Calculated properties

r2SCAN meta-GGA predicts that GdAu2 (P6/mmm, hexagonal) has a formation energy from the elements of -0.80 eV per atom.
an optimally tuned hybrid (PBE-based, with a spin-orbit correction) predicts that LuBi3O4Se2 (Amm2, orthorhombic) has a calculated smallest vertical gap minus fundamental gap at the optimally tuned hybrid level of 0.43 eV.
r2SCAN meta-GGA predicts that Gd4Ag9In3 (I4/mmm, tetragonal) has a modulus of elasticity in shear of 25.6 GPa and a modulus of elasticity in tension of 69 GPa.
In the lab, CsBaBr3 (phase not stated) shows a density of 3.8 g/cm³ (single crystal, Eu-doped). r2SCAN meta-GGA predicts that CsBaBr3 (Pnma, orthorhombic) has a density of 4.05 g cm⁻³, a ΔE vs. competing phases of 15 meV atom⁻¹ and a crystal binding energy relative to isolated atoms of 3.68 eV per atom.
r2SCAN+U+rVV10 gives TlVHBr2 (Amm2, orthorhombic) a density of 5.48 g cm⁻³ and a ΔE vs. competing phases of 93 meV atom⁻¹.
r2SCAN+rVV10 gives Cs2PbO2 (P-1, triclinic) a mean atomic volume of 27.8 A^3/atom.
r2SCAN+U+rVV10 predicts that MnGeF7 (P21, monoclinic) has a mean atomic volume of 10.9 A^3/atom.
r2SCAN meta-GGA gives cubic K2SiF6 (Fm-3m) a high-frequency dielectric constant ε∞ (r2SCAN) of 1.86.
r2SCAN meta-GGA predicts that BaCuSe2 (P4/nmm) has a magnetic moment of 0.00 μB per atom.
HSE06 hybrid DFT gives CsNa3Se2 (R-3m, rhombohedral) a calculated minimum direct band gap of 2.61 eV.
HSE06 hybrid DFT gives orthorhombic AgTaO3 a formation energy from the elements of -2.09 eV per atom.
r2SCAN+U predicts that FeGeF6 (P-1, triclinic) has a density of 4.13 g cm⁻³ and a ΔE vs. competing phases of -101 meV atom⁻¹.
r2SCAN+rVV10 predicts that Cu4WSe5 (I-4, tetragonal) has a density of 6.38 g cm⁻³, a ΔE vs. competing phases of 83 meV atom⁻¹ and a crystal binding energy relative to isolated atoms of 4.07 eV per atom.
r2SCAN+rVV10 gives FeTaSe3 (P21/m, monoclinic) a formation energy from the elements of -0.70 eV per atom.
r2SCAN meta-GGA predicts that Ca2CrRuO6 (P21/c, monoclinic) has a density of 5.03 g cm⁻³, a ΔE vs. competing phases of 57 meV atom⁻¹, a crystal binding energy relative to isolated atoms of 5.48 eV per atom and a DOS at the Fermi level of 0.12 per eV per atom.
r2SCAN meta-GGA gives Y3Mg2N4Cl (P-3m1, trigonal) a mean atomic volume of 14.9 A^3/atom.